[PBEsol+DMFT] CuS2F in C222_1, no. 20: maximum long-time d-shell magnetic moment in the paramagnetic phase = 0.000 μB, maximum short-time (τ = 0) d-shell moment = 0.342 μB, m*/m_band = 1.001
[HSE06] SrMg2Hg6 in Immm: ΔEf = -0.28 eV per atom
[B1WC] Cs2MnF5 in P4/mmm, +1% biaxial strain in the (001) plane (remark: not the ground state): max. atomic spin moment ms = 3.728 μB
[r²SCAN] Sn2HfSiO8 in Pmm2, no. 25: ΔEf = -2.52 eV per atom
[MACE-MPA-0 (machine-learned potential)] Ag4SiGeS6 in P1, no. 1, uniaxial strain ∥ [100]: +1%: energy relative to the unstrained structure = 0.275 meV atom⁻¹, uniaxial tensile stress (negative in compression) = 0.394 GPa
[optB88-vdW] In7Te in Fm-3m, +1.6% uniaxial strain along [111] (remark: doubtful: the k-mesh, or the interpolation on it, may be too coarse): average DOS within approximately ±0.2 eV of the Fermi level = 0.388 states/eV per atom
[PBEsol] NiCrF5 in C2/c: max. atomic spin moment ms = 2.790 μB
[optB88-vdW] PbGe2Cl6 in C2/m, no. 12, uniaxial strain ∥ [100]: -1%: reciprocal of the direction-averaged inverse hole effective mass = 2.531 m_0
[GW (G0W0@r²SCAN)] AlGaAs2 in P3m1, no. 156, lattice parameters set to GaAlP2 values: theoretical band gap Eg = 1.88 eV
[PBEsol+SOC] Ga2Ru2Sr in I4/mmm, no. 139 (remark: doubtful: it includes the strain energy of another functional's geometry): ΔEf = -0.15 eV per atom
[PBEsol] Cu6ScLaCa in P6/mmm, no. 191, lattice parameters set to CaLaGdCu6 values: average DOS within approximately ±0.4 eV of the Fermi level = 0.675 states/eV per atom
[r²SCAN] Cd2Pb3S3Te2 in R3m, no. 160, +3% axial strain along [1-100] at fixed cross-section: electron effective mass = 0.27 m_0
[PBEsol] NiYGe in P6_3/mmc, no. 194, lattice parameters set to LaNiGe values: magnetic moment = 0.00 μB/atom
[PET-OMAD-S (machine-learned potential)] Bi4PbSnBe2 in I-4, no. 82: lowest q = 0 optical phonon frequency ν_opt (minus sign if imaginary) = 37.59 cm-1
[HSE06] KLiZn3O4 in Cm, +0.5% biaxial strain in the (001) plane: theoretical smallest direct gap = 3.330 eV
[LDA] Ta5Ag3 in C2/m, +1.6% biaxial strain in the (010) plane, other dimensions held: average DOS within approximately ±0.2 eV of the Fermi level = 0.884 states/eV per atom
[PBEsol] Bi-IV in Cmce, no. 64, uniaxial strain ∥ [010]: -2%: theoretical band gap Eg = 0.00 eV [experimental value: Bi (phase not stated): band gap = 0.8 eV (monolayer, planar honeycomb bonded to SiC(0001), topologically nontrivial gap)]
[mBJ] Al2SrBaF10 in Imm2, no. 44: theoretical smallest direct gap = 8.938 eV
[HSE06+D3] C7H4F2Se in P2_1/m, no. 11: shortest bond length from Se to its first coordination sphere = 1.815 angstrom, longest Se–X distance (X = first-shell neighbor) = 1.815 angstrom
[Hartree-Fock] Ga7AlSe5S3 in P3m1: theoretical band gap Eg = 7.54 eV
[SevenNet-0 (machine-learned potential)] MnWTi in I4mm, no. 107, ε_biax = -1% in the (110) plane (remark: doubtful: it relaxed to a cell whose proportions differ from the given one's by over 8%): energy relative to the unstrained structure = 2.214 meV atom⁻¹, half-trace of the in-plane stress tensor (compression negative) = -2.476 GPa
[HSE06] Sn2Ti5ZrO in Cm, no. 8: average DOS within approximately ±0.2 eV of the Fermi level = 0.573 states/eV per atom
[PBEsol] Ga2In2ScN5 in Imm2, no. 44: cell length a = 3.360 angstrom, unit cell dimension b = 3.367 angstrom, lattice constant c = 23.89 angstrom, mass density = 5.951 g cm⁻³, average nearest-neighbour interatomic distance = 2.031 angstrom
[PET-OMat-S (machine-learned potential)] PdFe3Mn in I4mm, no. 107: elastic constant C44 = 83.93 GPa, νH = 0.318, polycrystalline longitudinal sound velocity = 4.651 km/s, transverse sound velocity vt of the polycrystalline aggregate = 2.402 km/s, Debye temperature from elastic constants = 341.1 K
[LAK] CrMo3WC5 in Amm2, no. 38: average DOS within approximately ±0.2 eV of the Fermi level = 0.203 states/eV per atom
[HSE06] Ag2ZnSiO4 in I-4: theoretical band gap Eg = 2.09 eV
[PET-OMAD-S (machine-learned potential)] Hg2CdMgS4 in Pmm2, no. 25: ΔEf = -0.60 eV per atom
[MACE-MPA-0 (machine-learned potential)] Al4Fe5Cr in P4/mmm, no. 123: ΔEf = -0.26 eV per atom
[r²SCAN+D3(BJ)] tetragonal BiOBr in P4/nmm, -4.5% biaxial strain in the (001) plane: electron effective mass = 0.38 m_0
[PET-MAD-S 1.6 (machine-learned potential)] C13H6Se12 in P-1 (remark: doubtful: it includes the strain energy of another functional's geometry): ΔEf = 0.37 eV per atom
[MS2] AlCa2SbO6 in Fm-3m, no. 225: theoretical band gap Eg = 3.24 eV
[PBEsol] Ga2Pu in P6/mmm, no. 191, ε_biax = +1.5% in the (11-20) plane: atomic volume = 19.5 A^3/atom